{"formula": "VSeS", "sg": "R-3m", "xc": "r²SCAN+rVV10", "optical dielectric constant (real part, 633 nm)": 3.2, "Im(ε) at 633 nm": 15}
{"formula": "Zr3BS2", "sg": "C2/m", "xc": "DFT-r2SCAN", "optical dielectric constant (real part, 633 nm)": 4.4, "Im(ε) at 633 nm": 12}
{"formula": "Fe4YB2", "sg": "Cmmm", "xc": "DFT-r2SCAN", "optical dielectric constant (real part, 633 nm)": -5.1, "Im(ε) at 633 nm": 18}
{"formula": "Ca3ZnAl3", "sg": "C2/m", "xc": "DFT-r2SCAN", "optical dielectric constant (real part, 633 nm)": -8.0, "Im(ε) at 633 nm": 16}